DFT results

r2SCAN predicts that (111) cleavage through a layer of substitutional Ge on Si sites in cubic Si in Fd$\bar{3}$m (3.9 Ge per nm² or 1 per 2 primitive cells of the plane, neutral cell, cut between atomic planes 2.36 Å apart) (remark: not checked against measurements; may depend on the slab's thickness; less certain, as the guest may lift the face's reconstruction) has a change in relaxed cleavage energy per germanium atom (energy of segregation from the crystal to the cleaved surface, negative means embrittlement) of -0.23 eV, a relative change in relaxed W$_{sep}$ vs. the pure crystal of -4.7 % and a relaxed W$_{sep}$ (total for the two surfaces) of 2.89 J/m2.